DFT results

r2SCAN+rVV10 run on MnFePt2Ni4 (Pmm2) finished: density of states within about 0.4 eV of the Fermi level = 0.496 states/eV per atom, spin polarisation near the Fermi level = -35.02 %, largest spin moment on one atom = 3.909 μB
r2SCAN+SOC run on orthorhombic uranium molybdenum carbide UMoC₂ (001) surface (Pnma, orthorhombic), 16.5 Å thick layer finished: work function = 4.81 eV
SevenNet-l3i5 (machine-learned potential) run on LaTi7Ni4 (Cm), close pair finished: interaction energy of the pair (negative for attraction) = -0.315 eV
HSE06 run on tetragonal calcium nickel indium antimonide Ca₂Ni₄InSb₃ (P4̄m2, tetragonal), point defect V_Ca⁰, 30-atom host supercell finished: density of states within about 0.4 eV of the Fermi level = 0.405 states/eV per atom
PBEsol run on cubic intermetallic HfZrNi₄ (F4̄3m, cubic), point defect V_Zr⁰, supercell size: 24 atoms, reference: pure elements finished: formation energy = 1.08 eV
HSE06 run on intermetallic MgY₄In₃, (100)-cut slab, t_film ≈ 10 Å, surface ∥ parent {110}_cubic, outermost In → Hg finished: density of states within about 0.2 eV of the Fermi level = 0.636 states/eV per atom
PBEsol run on hexagonal titanium molybdenum aluminum carbide TiMoAlC (P6₃mc, hexagonal) finished: elastic constant C33 = 316.1 GPa, elastic constant C44 = 142.4 GPa, Poisson's ratio (Hill average) = 0.205, longitudinal speed of sound in a polycrystal = 7.808 km/s, transverse speed of sound in a polycrystal = 4.756 km/s, elastic Debye temperature = 662.3 K
r²SCAN run on La2VPt3Si4 (P-4m2), Al substituting for Si (site 2 of 3), 1 in 16 finished: lattice constant a = 4.262 Å, lattice constant c = 10.17 Å, mean distance from the doped site to its 4 nearest neighbours = 2.506 Å, change in volume per atom = 0.298 %